{"compound": "Ni3Si", "space_group": "Pm-3m", "system": "Mn(Ni)", "method": "DFT-r2SCAN", "QTAIM atomic charge q(Mn) [e]": 0.64, "local magnetic moment on Mn [μB]": 3.23, "trace of the relaxation volume tensor [Å³]": 3.6, "minimum Mn-Ni distance [angstrom]": 2.45, "minimum Mn-Si distance [angstrom]": 2.55}
{"compound": "Rh", "space_group": "Fm-3m", "system": "cleavage through a sheet of Mn on Rh sites in the (111) plane, 4.0 Mn per nm² or 1 per 4 primitive cells of the plane, neutral cell, cut between atomic planes 2.19 Å apart, with Mn in the crystal before cleaving", "method": "DFT-r2SCAN", "remark": "r2SCAN probably overstates the clean faces' magnetism", "QTAIM atomic charge q(Mn) [e]": 0.92, "minimum Mn-Rh distance [angstrom]": 2.689, "local magnetic moment on Mn [μB]": 3.69, "out-of-plane expansion at the sheet [angstrom]": 0.03}
{"compound": "Mo2C", "space_group": "Pbcn", "system": "Mn(i) diffusion, lattice constants a < c < b", "method": "DFT-r2SCAN", "net Bader charge of the Mn atom in the transition state [e]": 0.20, "magnetic moment of Mn at the transition state [μB]": 1.85, "V_rel (saddle point) [Å³]": 14.1, "minimum Mn-Mo distance at the transition state [angstrom]": 2.13, "minimum Mn-C distance at the transition state [angstrom]": 2.15}
{"compound": "α-cristobalite SiO2(101) with 4.9 single silanols per nm²", "system": "Mn atom (in HMnO; bonded to O, and to 2 O of the surface) of the adsorbed product of the step O-Mn(EtCp)* + H2O → O-Mn(OH)* + EtCpH (earlier: Mn(EtCp)2 binds at O-H and loses EtCp as EtCpH), coverage 0.61 per nm²", "method": "r2SCAN on r2SCAN+rVV10 geometries", "remark": "the product may have lower forms", "ground-state Bader charge of Mn [e]": 1.46, "local spin magnetic moment on Mn in the ground state [μB]": 4.26}